{"formula": "Hf adatom on Cu(111)", "xc": "r²SCAN+rVV10", "remark": "this method missed its lab check on metal adatoms", "adsorption energy from the free atom (negative if bound) [eV]": -4.302}